Calculated properties

- adsorbed IrCl(CO)3 on Ir(111) with preadsorbed Si at 7.8 atoms/nm², 1.03 nm² of surface per periodic cell: optB88-vdW//rev-vdW-DF2 (remark: the same calculation in rev-vdW-DF2 missed its lab check on clean surfaces; a bond is so stretched that an adsorbate may be little more than its pieces; it may split as it lands) adsorption energy (negative values indicate binding) -2.35 eV, weakening of adsorption relative to the clean surface (positive if weaker) 0.88 eV
- Ru(dmbd)(CO)3 adsorbed on Ru(0001) precovered with 7.5 CO per nm², 1.59 nm² cell, dmbd: 2,3-dimethylbutadiene: r2SCAN+rVV10//rev-vdW-DF2 (remark: the same calculation in rev-vdW-DF2 missed its lab check on clean surfaces) adsorption energy (negative values indicate binding) -3.93 eV
- Si2H6 on the Si-terminated CoSi2(111) surface with a precoverage of 2.7 Cp per nm², 1.49 nm² of surface per periodic cell: optB88-vdW//rev-vdW-DF2 (remark: the same calculation in rev-vdW-DF2 missed its lab check on clean surfaces; the search may have missed a lower arrangement of the layer) adsorption energy (negative values indicate binding) -0.48 eV
- Sc(MeCp)3 adsorbed on Al/Sc-terminated Al3Sc(111) precovered with 3.4 C2H5 per nm², 2.03 nm² of surface per periodic cell: r2SCAN+rVV10//rev-vdW-DF2 (remark: the same calculation in rev-vdW-DF2 missed its lab check on clean surfaces; the surface itself rearranges; the layer rearranges into a higher form than its reference, and a lower one may exist) adsorption energy (negative values indicate binding) -0.67 eV, weakening of adsorption relative to the clean surface (positive if weaker) 0.97 eV
- C2H4 on a (2×1)-O overlayer at threefold hollows on W(110), θ_O = 1/2 ML, non-dissociative adsorption, θ = 0.88 nm⁻²: rev-vdW-DF2 (remark: not checked against measurements) E_ads (negative for stable adsorption) -1.24 eV
- CoCp(CO)2 adsorbed on bare bixbyite In2O3(111), coverage 0.56 per nm², intact: ωB97M-V//r2SCAN+rVV10 (remark: not checked against measurements) E_ads (negative for stable adsorption) -1.19 eV
- AlH2(hfac) adsorbed on Al/Cu-terminated η2-CuAl(001) (axes b < c < a), hfac: hexafluoroacetylacetonate: RPBE//rev-vdW-DF2 (remark: the same calculation in rev-vdW-DF2 missed its lab check) adsorption energy (negative values indicate binding) -1.63 eV, formation energy relative to Al(s), H2O(g), CH4(g), HF(g) and H2(g) 8.87 eV
- N2O on the bare AlN(10-10) surface, non-dissociative adsorption, θ = 1.08 nm⁻²: HSE06-D3//r2SCAN+rVV10 (remark: not checked against measurements) E_ads (negative for stable adsorption) -1.84 eV
- CpZr(NMe2)3/Cu(100) (clean surface), non-dissociative adsorption, θ = 0.99 nm⁻²: rev-vdW-DF2 (remark: the same calculation in r2SCAN+rVV10 missed its lab check) E_ads (negative for stable adsorption) -1.29 eV
- SiMe2(NMe2)2 adsorbed on 4H-SiC(0001), with one H on each top Si atom, non-dissociative adsorption, θ = 1.02 nm⁻²: r2SCAN+rVV10 (remark: not checked against measurements) E_ads (negative for stable adsorption) -0.41 eV
- IrF6 adsorbed on Si-terminated IrSi(011) (axes b < a < c) precovered with 19.1 Ir per nm², 1.57 nm² of surface per periodic cell: r2SCAN+rVV10//rev-vdW-DF2 (remark: the same calculation in rev-vdW-DF2 missed its lab check on clean surfaces) adsorption energy (negative values indicate binding) -3.00 eV
- OH adsorbed on bare Si(111), with adatoms and rest atoms (2×2), coverage 0.65 per nm², intact: rev-vdW-DF2//r2SCAN+rVV10 (remark: the same calculation in r2SCAN+rVV10 missed its lab check; the gap nearly closes, so it's sensitive to the cell and method) E_ads (negative for stable adsorption) -4.41 eV